PBEsol gives Ti3MoRu3Co (space group P4mm) a magnetic moment per atom of 0.18 μB per atom.
LDA gives NiCo4Pd (space group P3m1) a magnetic moment per atom of 1.24 μB per atom.
vdW-DF2 gives Mn2IrCo2CuAl2 (space group I222, No. 23) a magnetic moment per atom of 0.98 μB per atom.
PBEsol+U predicts that Mn3B7O13Br (space group F-43c, No. 219) (↑↑ spin arrangement) has a magnetic moment per atom of 0.62 μB per atom.
r2SCANh predicts that hafnium vanadium fluoride (HfVF6) (space group I4/mmm, No. 139) has a magnetic moment per atom of 0.00 μB per atom.
r2SCAN predicts that Fe5Ga2Pb intermetallic (space group I4/mmm, No. 139) has a magnetic moment per atom of 1.50 μB per atom.
r2SCAN predicts that CoRhAl intermetallic (space group F-43m, No. 216) has a magnetic moment per atom of 0.79 μB per atom.
PBEsol gives cesium potassium rhodium oxide (CsK2RhO2) (space group I4/mmm, No. 139) (under biaxial strain of +3% in the (001) plane) a magnetic moment per atom of 0.33 μB per atom.